DFT results

| Formula | Symmetry | Functional | Formation energy per atom [eV atom⁻¹] |
|---|---|---|---|
| rhombohedral CaHfSb2 | R-3m, #166 | r2SCAN+rVV10 | -0.91 |
| monoclinic Pb2CdTeO6 | P21/c, #14 | DFT-HSE06 | -1.07 |